Simulation summary

IrBiKO$_{6}$ (space group Imm2) was studied in r²SCAN, where its E$_{form}$ equals -1.0 eV atom⁻¹. Within r²SCAN, In$_{7}$Pd$_{16}$Lu$_{6}$ (space group Fm$\bar{3}$m) is found to have an E$_{form}$ of -0.8 eV atom⁻¹. Within r2SCAN+U, Mn$_{8}$PbSi$_{15}$O$_{40}$ (space group P$\bar{1}$) is found to have an E$_{form}$ of -2.7 eV atom⁻¹. SrK$_{2}$O$_{2}$ (space group P$\bar{3}$m1) was studied in r2SCAN+rVV10, where its E$_{form}$ equals -1.8 eV atom⁻¹. CrB-type CoTh was studied in r²SCAN, where its E$_{form}$ equals -0.2 eV atom⁻¹. Within r²SCAN, ZrCaSb$_{2}$ (space group P$\bar{3}$m1) is found to have an E$_{form}$ of -1.0 eV atom⁻¹. Cd$_{7}$I$_{12}$ (space group P2/m) was studied in r2SCAN+rVV10, where its E$_{form}$ equals -0.6 eV atom⁻¹. Within r²SCAN, ScHfW3C5 (space group P3m1) is found to have an E$_{form}$ of -0.5 eV atom⁻¹. ZrCo4Sn (space group F-43m) was studied in r²SCAN, where its E$_{form}$ equals -0.2 eV atom⁻¹. Bi$_{2}$Sr$_{2}$O$_{7}$ (space group Imma) was studied in r2SCAN+rVV10, where its E$_{form}$ equals -1.9 eV atom⁻¹. Within r2SCAN+U, CrTiO3 (space group P-1) is found to have an E$_{form}$ of -2.8 eV atom⁻¹. ordered Sr$_{6.5}$Ca$_{13.5}$AlP$_{14}$ (space group P3) was studied in LAK, where its E$_{form}$ equals -1.2 eV atom⁻¹.